First-principles data

Al3P2As (space group Pmm2)
functional: DFT (PBE)
enthalpy of formation: -0.58 eV atom⁻¹